Simulation summary

1. HfZrW<sub>2</sub>Mo<sub>2</sub> [No. 44]: WC density of states N(E) averaged over approximately E<sub>F</sub> ± 0.2 eV 0.489 states/eV per atom
2. PdCu<sub>4</sub>Al<sub>4</sub>Sn [No. 8], +1.5% biaxial strain in the (001) plane, other dimensions held: PBE (remark: doubtful: the k-mesh, or the interpolation on it, may be too coarse) density of states N(E) averaged over approximately E<sub>F</sub> ± 0.2 eV 0.243 states/eV per atom
3. NaCdO<sub>2</sub> [No. 166]: LAK density of states N(E) averaged over approximately E<sub>F</sub> ± 0.2 eV 1.347 states/eV per atom, average Fermi velocity 1.149 10⁵ m/s
4. CoNi<sub>3</sub>GeSi<sub>3</sub> [No. 6], +2.4% biaxial strain in the (001) plane: PBEsol density of states N(E) averaged over approximately E<sub>F</sub> ± 0.2 eV 0.285 states/eV per atom
5. InVO<sub>2</sub>Se<sub>2</sub> [No. 187]: PBE+D3(BJ) density of states N(E) averaged over approximately E<sub>F</sub> ± 0.2 eV 0.444 states/eV per atom, spin polarisation near the Fermi level -42.75 %, largest atomic spin magnetic moment 0.452 μ_B
6. Zr<sub>2</sub>InBiTe<sub>2</sub> [No. 115]: LDA (remark: doubtful) density of states N(E) averaged over approximately E<sub>F</sub> ± 0.2 eV 0.242 states/eV per atom
7. Pt<sub>2</sub>Si<sub>3</sub>C<sub>3</sub>Sn<sub>2</sub> [No. 156]: r2SCAN density of states N(E) averaged over approximately E<sub>F</sub> ± 0.2 eV 0.261 states/eV per atom
8. C54 titanium digermanide [No. 70], +1.8% shear strain between [010] and [001]: r2SCAN density of states N(E) averaged over approximately E<sub>F</sub> ± 0.2 eV 0.328 states/eV per atom
9. Nb<sub>2</sub>S<sub>5</sub> [No. 10]: PBE density of states N(E) averaged over approximately E<sub>F</sub> ± 0.2 eV 0.602 states/eV per atom
10. ReNiAs [No. 216]: rSCAN density of states N(E) averaged over approximately E<sub>F</sub> ± 0.2 eV 1.091 states/eV per atom, average Fermi velocity 1.951 10⁵ m/s
11. BiRuO<sub>3</sub> [No. 221]: PBEsol density of states N(E) averaged over approximately E<sub>F</sub> ± 0.2 eV 0.736 states/eV per atom, spin polarisation near the Fermi level -40.38 %, largest atomic spin magnetic moment 0.647 μ_B
12. TiHfCN [No. 166]: WC density of states N(E) averaged over approximately E<sub>F</sub> ± 0.2 eV 0.315 states/eV per atom